Computed values

| Crystal | System | Functional | Remark | Thermochemical threshold energy at 0 K [eV] |
|---|---|---|---|---|
| gas-phase dissociative ionization e⁻ + Hf(CH2SiMe3)Cl3 → HfCl3 + CH2SiMe3⁺ (rearranged) + 2 e⁻ | - | B2GP-PLYP-D3(BJ)//ωB97X-D3(BJ) | not checked against measurements | 10.08 |
| the gas-phase dissociative ionization e⁻ + SnOF2 → SnF2 + O⁺ + 2 e⁻ | - | PBE0-D3(BJ)//ωB97X-D3(BJ) | not checked against measurements | 15.65 |
| dissociative ionization of gas-phase SiFBr2I by electron impact to give SiFBr2⁺ + I + 2e⁻ | - | CCSD(T)//ωB97X-D3(BJ) | not checked against measurements | 10.96 |
| the gas-phase ion-pair formation e⁻ + GaMe(CF3) → GaMe⁺ + CF3⁻ + e⁻ | - | ωB97M-V//ωB97X-D3(BJ) | not checked against measurements | 7.42 |
| gas-phase dissociative electron attachment e⁻ + tBuSH → tBu + SH⁻ | parent molecule: tert-butanethiol | CCSD(T)//ωB97X-D3(BJ) | not checked against measurements | 0.83 |
| dissociative ionization of gas-phase MoF5(OH) by electron impact to give MoF4(OH)⁺ + F + 2e⁻ | - | PBE0-D3(BJ)//ωB97X-D3(BJ) | not checked against measurements; a structure keeps a stray imaginary mode | 12.90 |
| gas-phase dissociative ionization e⁻ + Al(vinyl)Cl2 → AlCl2⁺ + C2H3 + 2 e⁻ | - | CCSD(T)//ωB97X-D3(BJ) | not checked against measurements | 11.77 |
| dissociative electron attachment to gas-phase PbF producing Pb⁻ and F | - | PBE0-D3(BJ)//ωB97X-D3(BJ) | not checked against measurements | 3.48 |
| H-loss channel forming SnH2F⁻ in DEA to gaseous SnH3F | - | ωB97M-V//ωB97X-D3(BJ) | not checked against measurements | 0.82 |
| gas-phase dissociative ionization e⁻ + GeMe2(OMe) → GeMe2 + OCH3⁺ (rearranged) + 2 e⁻ | - | PBE0-D3(BJ)//ωB97X-D3(BJ) | not checked against measurements; a structure keeps a stray imaginary mode | 9.97 |
| the gas-phase dissociative electron attachment e⁻ + NCO → CN⁻ + O | parent molecule: the neutral radical of the isocyanato ligand | B2GP-PLYP-D3(BJ)//ωB97X-D3(BJ) | not checked against measurements | 1.91 |
| I⁻ + POI⁺ ion-pair channel of gas-phase POI2 under electron impact | - | r²SCAN-D4//ωB97X-D3(BJ) | not checked against measurements | 7.61 |
| the gas-phase dissociative electron attachment e⁻ + MoHF → MoF⁻ + H | - | r²SCAN-D4//ωB97X-D3(BJ) | not checked against measurements; a ground state's spin is unsure | 1.92 |
| Cl⁻ + CI2⁺ ion-pair channel of gas-phase CClI2 under electron impact | - | ωB97M-V//ωB97X-D3(BJ) | not checked against measurements | 7.78 |
| loss of H⁻ from GeHFCl2 on gas-phase electron attachment to leave neutral GeFCl2 | - | CCSD(T)//ωB97X-D3(BJ) | not checked against measurements | 2.78 |
| gas-phase ion-pair formation e⁻ + SiH2Ph → SiHPh⁺ + H⁻ + e⁻ | - | B2GP-PLYP-D3(BJ)//ωB97X-D3(BJ) | not checked against measurements | 9.98 |
| dissociative ionization of gas-phase RuO2F2 by electron impact to give RuOF2⁺ + O + 2e⁻ | - | ωB97M-V//ωB97X-D3(BJ) | not checked against measurements; unsure, as CCSD(T) disagrees; a ground state's spin is unsure | 14.08 |
| dissociative electron ionisation of an isolated NFBr2 molecule giving neutral NFBr, Br⁺ and 2 outgoing electrons | - | ωB97M-V//ωB97X-D3(BJ) | not checked against measurements | 12.78 |
| gas-phase dissociative electron attachment e⁻ + MoO2(Me-amd) → MoO2⁻ + Me-amd | Me-amd: N,N'-dimethylacetamidinato | PBE0-D3(BJ)//ωB97X-D3(BJ) | not checked against measurements | 2.96 |
| gas-phase dissociative electron attachment e⁻ + SiI(OMe) → SiI + OCH3⁻ | - | B2GP-PLYP-D3(BJ)//ωB97X-D3(BJ) | not checked against measurements | 3.16 |
| the gas-phase dissociative ionization e⁻ + RhOCl → RhCl⁺ + O + 2 e⁻ | - | r²SCAN-D4//ωB97X-D3(BJ) | not checked against measurements | 13.09 |
| the gas-phase ion-pair formation e⁻ + SiCpCl3 → SiCpCl2⁺ + Cl⁻ + e⁻ | - | r²SCAN-D4//ωB97X-D3(BJ) | not checked against measurements | 7.51 |
| gas-phase dissociative ionization e⁻ + HfCl3(OtBu) → HfCl2(OtBu)⁺ + Cl + 2 e⁻ | - | B2GP-PLYP-D3(BJ)//ωB97X-D3(BJ) | not checked against measurements | 12.22 |
| loss of Cl⁻ from HfCl3(OAc) on gas-phase electron attachment to leave neutral HfCl2(OAc) | - | r²SCAN-D4//ωB97X-D3(BJ) | not checked against measurements | 1.65 |
| the gas-phase dissociative ionization e⁻ + LaCl2(OMe) → LaCl(OMe)⁺ + Cl + 2 e⁻ | - | ωB97M-V//ωB97X-D3(BJ) | not checked against measurements | 10.64 |
| gas-phase dissociative ionization e⁻ + Nb(O)Me → NbMe⁺ + O + 2 e⁻ | - | ωB97M-V//ωB97X-D3(BJ) | not checked against measurements; unsure, as CCSD(T) disagrees | 14.08 |
| gas-phase dissociative ionization e⁻ + AlH2Me → AlH2 + CH3⁺ + 2 e⁻ | - | r²SCAN-D4//ωB97X-D3(BJ) | not checked against measurements | 13.37 |
| the gas-phase dissociative electron attachment e⁻ + V(NH2)3 → V(NH2)2 + NH2⁻ | - | ωB97M-V//ωB97X-D3(BJ) | not checked against measurements | 2.73 |
| gas-phase dissociative ionization e⁻ + AlH(iBu) → Al(iBu) + H⁺ + 2 e⁻ | - | B2GP-PLYP-D3(BJ)//ωB97X-D3(BJ) | not checked against measurements | 15.58 |
| gas-phase dissociative electron attachment e⁻ + InMe2Br → InMe2⁻ + Br | - | CCSD(T)//ωB97X-D3(BJ) | not checked against measurements | 2.48 |
| O⁻ + SOF⁺ ion-pair channel of gas-phase SO2F under electron impact | - | r²SCAN-D4//ωB97X-D3(BJ) | not checked against measurements | 12.35 |
| gas-phase dissociative electron attachment e⁻ + HfMe(NMe2)2 → Hf(NMe2)2⁻ + CH3 | - | r²SCAN-D4//ωB97X-D3(BJ) | not checked against measurements | 2.93 |